First-principles data

LaNi [P63/mmc] by MACE-MPA-0 (machine-learned potential) -> heat of formation -0.3 eV per atom; vs experiment: LaNi (CrB type, Cmcm): formation enthalpy -49.6 kJ/mol
tetragonal Al₂SbP [I-42d], at 0.5 GPa by hybrid DFT (HSE06) -> calculated smallest valence-to-conduction band gap at the same k-point 1.353 eV, median energy of optical excitations 5.013 eV
tetragonal Cu₄O₃ [I4₁/amd], -0.8% biaxial strain in the (110) plane by PBEsol+DMFT -> largest local d moment surviving at long times in the paramagnet 0.839 μB, maximum instantaneous local moment of a d shell 0.944 μB
Y2CoNi4Ge3 [P-4m2] by DFT (r2SCAN) -> heat of formation -0.6 eV per atom